Simulation summary

Co8Ni3 [C2/m] | DFT (r2SCAN) | 3d-projected electron count per Co site in the occupied bands 7.7 | occupied Co 3d band center relative to the Fermi level -2.95 eV | 3d-projected electron count per Ni site in the occupied bands 8.8 | occupied Ni 3d band center relative to the Fermi level -2.34 eV
Gd2Li6N6U [P-31m] | DFT (r2SCAN) | 5d-projected electron count per Gd site in the occupied bands 1.6 | occupied Gd 5d band center relative to the valence band maximum -2.21 eV | 4f-projected electron count per Gd site in the occupied bands 7.1 | occupied Gd 4f band center relative to the valence band maximum -3.18 eV | 6d-projected electron count per U site in the occupied bands 2.1 | occupied U 6d band center relative to the valence band maximum -2.81 eV
Al3Cu2Hf2PdZr [Amm2] | DFT (r2SCAN) | 5d-projected electron count per Hf site in the occupied bands 3.0 | occupied Hf 5d band center relative to the Fermi level -2.10 eV | 4d-projected electron count per Zr site in the occupied bands 3.1 | occupied Zr 4d band center relative to the Fermi level -1.92 eV | 4d-projected electron count per Pd site in the occupied bands 9.2 | occupied Pd 4d band center relative to the Fermi level -4.36 eV
Br2Cl5Pb2Rb3 [I4/mmm] | r²SCAN+rVV10 | 4p-projected electron count per Rb site in the occupied bands 6.0 | occupied Rb 4p band center relative to the valence band maximum -10.74 eV | 6s-projected electron count per Pb site in the occupied bands 1.9 | occupied Pb 6s band center relative to the valence band maximum -6.64 eV | 6p-projected electron count per Pb site in the occupied bands 1.4 | 4p-projected electron count per Br site in the occupied bands 5.6